{"formula": "tetragonal O₄VY", "sg": "I4₁/amd, no. 141", "xc": "PET-OMat, on slabs that it relaxed and DFT didn't", "area-weighted surface energy ⟨γ⟩ from the Wulff construction (MLIP-relaxed slabs, no DFT relaxation) [J m-2]": 0.62, "surface area contribution of the main facet family to the equilibrium morphology (slabs optimised with an ML potential alone) [%]": 64, "flatness of the equilibrium crystal shape from slabs relaxed only with a machine-learned interatomic potential": 1, "equilibrium crystal shape (ECS) elongation from MLIP-only slab relaxations": 1.74, "Wulff particle sphericity Ψ (slabs relaxed by MLFF only)": 0.84}
{"formula": "ZrS", "sg": "P4/nmm", "xc": "PET-OMat, on slabs that it relaxed and DFT didn't", "area-weighted surface energy ⟨γ⟩ from the Wulff construction (MLIP-relaxed slabs, no DFT relaxation) [J m-2]": 0.33, "surface area contribution of the main facet family to the equilibrium morphology (slabs optimised with an ML potential alone) [%]": 63, "flatness of the equilibrium crystal shape from slabs relaxed only with a machine-learned interatomic potential": 3.35, "equilibrium crystal shape (ECS) elongation from MLIP-only slab relaxations": 1, "Wulff particle sphericity Ψ (slabs relaxed by MLFF only)": 0.68}
{"formula": "trigonal IrLi₂Rh", "sg": "P3̄m1, no. 164", "case": "face: (0 0 1)", "xc": "PET-OMat, on slabs that it relaxed and DFT didn't", "area-weighted surface energy ⟨γ⟩ from the Wulff construction (MLIP-relaxed slabs, no DFT relaxation) [J m-2]": 1.51, "surface area contribution of the main facet family to the equilibrium morphology (slabs optimised with an ML potential alone) [%]": 30, "flatness of the equilibrium crystal shape from slabs relaxed only with a machine-learned interatomic potential": 1.26, "equilibrium crystal shape (ECS) elongation from MLIP-only slab relaxations": 1, "Wulff particle sphericity Ψ (slabs relaxed by MLFF only)": 0.93, "{001} facet fraction in the Wulff construction (MLIP-relaxed slabs, no DFT relaxation) [%]": 26}
{"formula": "EuAl2Ge2", "sg": "P-3m1", "case": "face: (0 0 1)", "xc": "PET-OMat, on slabs that it relaxed and DFT didn't", "area-weighted surface energy ⟨γ⟩ from the Wulff construction (MLIP-relaxed slabs, no DFT relaxation) [J m-2]": 0.62, "surface area contribution of the main facet family to the equilibrium morphology (slabs optimised with an ML potential alone) [%]": 83, "flatness of the equilibrium crystal shape from slabs relaxed only with a machine-learned interatomic potential": 1, "equilibrium crystal shape (ECS) elongation from MLIP-only slab relaxations": 1.15, "Wulff particle sphericity Ψ (slabs relaxed by MLFF only)": 0.86, "{001} facet fraction in the Wulff construction (MLIP-relaxed slabs, no DFT relaxation) [%]": 8}